- TiVO4 (C2/m), (201) surface: r2SCAN γ_surf 0.47 J/m^2
- LiFeSi3O8 (P-1), (11-1) surface: r²SCAN+U (remark: perhaps lowered by a distortion) γ_surf 1.11 J/m^2
- La5Ta2O12 (001) (C2/m, no. 12): r2SCAN (remark: may be polar) γ_surf 0.93 J/m^2
- BaPbBi4Nb4O18 (131) (Amm2, no. 38): r2SCAN γ_surf 0.86 J/m^2
- As3TeSe6 (10-3) (P21/m, no. 11): r²SCAN+rVV10 (remark: perhaps lowered by a distortion) γ_surf 0.21 J/m^2
- trirutile Ta2VO6 (110): r2SCAN γ_surf 1.15 J/m^2
- Mn5Ga (C2/m), (111) surface: r2SCAN γ_surf 1.68 J/m^2
- BiCuP2Se6 (0001) (R-3, no. 148): r²SCAN+rVV10 γ_surf 0.14 J/m^2